Simulation summary

r²SCAN run on rhombohedral Rb₂K₁₂Se₇ (R3̄) finished: computed energy gap = 2.46 eV
r²SCAN, for the best-conducting or the mean polarisation run on tetragonal Sc₄GeS₃ (I4/mmm) (remark: above a zero of ε1 at 1.45 eV that is too damped to count) finished: Epl of the lowest plasmon mode (best-conducting or average polarization) = 18.77 eV
r²SCAN run on orthorhombic Os₂Sn₃ (Pbcn) finished: phononic thermal conductivity κph parallel to the crystallographic a axis at room temperature from the BTE at the r2SCAN level = 2.03 W/(m K), phonon thermal conductivity along b at room temperature from r²SCAN Boltzmann transport calculations = 1.86 W/(m K), κL along c at room temperature (r2SCAN-BTE) = 2.26 W/(m K), Λ50 at room temperature (phonon BTE, r2SCAN) = 44.2 nm, isotropic average of the lattice thermal conductivity tensor at room temperature without isotopic disorder (phonon Boltzmann equation, r2SCAN meta-GGA) = 2.08 W/(m K), relative weight of four-phonon processes in the scattering of heat-conducting phonons at room temperature (r2SCAN Boltzmann transport) = 6.3 %
DD-r²SCANH with spin-orbit coupling run on monoclinic AgPO₄ (C2/c) finished: bandgap difference (lowest direct − fundamental, DD-r2SCANH) = 0.01 eV
HSE06 run on Ti9SnO20 (C2/m) finished: computed energy gap = 3.44 eV
r²SCAN run on hexagonal Ni₃In (P6₃/mmc), (101̄0) surface finished: electron work function = 4.38 eV
r²SCAN run on hexagonal SrSb (P6̄2m) finished: mass per unit volume = 4.61 g/cm3, decomposition energy (negative if stable) = -22 meV atom⁻¹, energy of cohesion = 3.34 eV per atom
HSE06 run on monoclinic BaTe₃O₇ (P2₁/c) finished: HSE06 hole complexity factor = 1.2, minimum effective mass of holes over all directions at the HSE06 level = 11.39 mₑ, mh* in the heaviest direction (HSE06) = 23.34 mₑ, minimum vertical separation between the two highest valence bands near the VBM (HSE06) = 0.00 eV, assured p-type complexity factor at the HSE06 level = 1.2, assured valence-band density of states effective mass at the HSE06 level = 10.25 mₑ
r²SCAN run on tetragonal potassium monoferrite (KFeO₂) (I4̄2d), (110) surface finished: E_surf = 1.01 J m⁻²
r²SCAN run on Cu3N (Pm-3m) finished: r2SCAN λep at a hole doping of 0.05 h⁺/atom = 0.202, r2SCAN ωln for hole doping of 0.05 per atom = 13.6 meV, superconducting critical temperature Tc at a hole doping of 0.05 per atom (anisotropic theory, r2SCAN) = 0.0 K, superconducting Tc at 0.05 holes/atom (r2SCAN) = 0.0 K
Ziman's formula (on r²SCAN's electron-phonon coupling, with PBEsol's spin-orbit correction) run on orthorhombic Hf₄C₃O (Cmmm) finished: r2SCAN phonon-limited temperature coefficient of resistivity α at room temperature with any correction for spin-orbit coupling = 0.456 % per K
phonons at Γ and the response to a field (r²SCAN+rVV10) run on triclinic K₂SnSe₃ (P1̄) finished: static relative permittivity supplied to AMSET = 7.6, effective polar optical phonon energy = 19 meV
r²SCAN run on trigonal Pd₆S (P3̄1c) finished: computed energy gap = 0.00 eV
r²SCAN0 run on Ca2GeO4 (Pnma) finished: computed minimum direct band gap = 6.72 eV, mass per unit volume = 3.60 g/cm3, decomposition energy (negative if stable) = -37 meV atom⁻¹; vs experiment: density 3.53 g/cm³ (γ, olivine type)
DD-r²SCANH with spin-orbit coupling run on Mg3MoO6 (R3) finished: computed energy gap = 4.71 eV
PBEsol run on tetragonal Ni₄Zn₃Si (P4/mmm) finished: smallest principal value of the phonon-limited resistivity tensor at room temperature = 7.14 μΩ·cm, electrical resistivity anisotropy ratio (max/min) = 1.29, phonon contribution to the electrical resistivity at 77 K (Ziman formula) = 1.22 μΩ·cm, temperature coefficient of the phonon-limited resistivity at room temperature = 0.369 % per K, electron mean free time in the Drude model at room temperature = 19.8 fs, plasma frequency (PBEsol) = 5.42 eV
r²SCAN+U run on orthorhombic CaCo₂Mn₂O₈ (Imm2) (remark: the magnetic order is undecided) finished: total magnetic moment per atom = 0.46 Bohr magnetons per atom
a fit to the RPA's screening (on r²SCAN's bands) run on Ca3Nb6O11 (P-3m1) finished: screening parameter μ = 1.41 Å⁻¹
r²SCAN run on Ti3W (P21/m), (001) surface finished: E_surf = 1.70 J m⁻²
r²SCAN run on Sc2MgZn3 (P4/mmm) finished: bulk modulus = 72 GPa
Boltzmann equation in r²SCAN run on Li2CdO2 (P-3m1) finished: off-diagonal share of the lattice thermal conductivity at room temperature from r2SCAN Boltzmann transport = 5.64 %, lattice thermal conductivity anisotropy ratio κ_max/κ_min at room temperature (BTE, r2SCAN) = 1.31, worst-direction phonon thermal conductivity kph at room temperature (Boltzmann transport, r2SCAN) = 5.46 W/(m K), mean relative phonon linewidth at room temperature (BTE, r2SCAN) = 3.63 %, directionally averaged lattice contribution to the thermal conductivity at room temperature (DFT, r2SCAN) = 6.59 W/(m K)
r²SCAN+rVV10 run on monoclinic Sc₃Bi₂Te (C2/m) finished: E_form = -1.02 eV per atom
HSE06 run on tetragonal GdTb(PO₄)₂ (I4̄m2) (remark: without scattering by spins) finished: aa component of the lattice thermal conductivity tensor at room temperature (phonon Boltzmann equation, DFT-HSE06) = 11.31 W/(m K), b-axis lattice thermal conductivity at room temperature (HSE06, phonon BTE) = 11.31 W/(m K), c-axis lattice thermal conductivity at room temperature from the Boltzmann transport equation with HSE06 = 15.57 W/(m K), mean lattice contribution to the thermal conductivity at room temperature with all elements monoisotopic (Boltzmann equation, HSE06) = 12.80 W/(m K), lattice thermal conductivity along the most conductive direction at room temperature from the Boltzmann transport equation with HSE06 = 15.57 W/(m K)
r²SCAN run on orthorhombic CaNiSi₂ (Cmcm) finished: G = 59 GPa, E = 149 GPa